Calculated properties

Compound  Symmetry  Case  Method  Result
TiTaCo8Cu2  R3m  Au substituting for Co (site 4 of 4), 12.5% Au  GGA-PBE  density of states within about 0.4 eV of the Fermi level 1.118 states/eV per atom; spin polarisation near the Fermi level -38.77 %; net spin moment of the cell 4.806 μB; largest spin moment on one atom 1.123 μB
orthorhombic ordered Zr0.25Ti0.75  Imm2  -  GGA-PBE  density of states within about 0.4 eV of the Fermi level 1.320 states/eV per atom; Drude plasma energy (mean over directions) 3.498 eV; resistivity times mean free path, ρλ (mean over directions) 12.70 10⁻¹⁶ Ω m²; energy of mixing from Zr and Ti in the P63/mmc structure 51.57 meV/atom
RuPt4  I4/mmm  neutral Pt vacancy (next to 8 Pt and 4 Ru), 25-atom cell  GGA-PBE  mean outward shift of the defect site's first shell of neighbours -0.044 Å; largest shift of a host atom 0.056 Å
tetragonal Ru2ThGe2(100) slab  I4/mmm  thickness t = 8.5 Å  r2SCAN meta-GGA  surface energy 1.95 J/m²
orthorhombic zinc silicon nitride  -  Ge_Si defect, on 1 of 8 sublattice sites  GGA-PBE  lattice constant a 5.310 Å; lattice constant b 6.328 Å; lattice constant c 5.091 Å; mean distance from the doped site to its 4 nearest neighbours 1.864 Å; change in volume per atom 1.324 %
monoclinic ordered Sn0.5Ge0.5Se0.25S0.5Te0.25  Pm  -  rev-vdW-DF2  mean distance from Se to its 3 nearest neighbours 2.720 Å; mean distance from S to its 3 nearest neighbours 2.573 Å
InGaAlAs3  Cm  -  DFT-LDA  lattice constant a 15.10 Å; lattice constant b 4.046 Å; lattice constant c 9.694 Å
BaMoAsPO8  Cm  -  MS2  net moment 0.17 μB per atom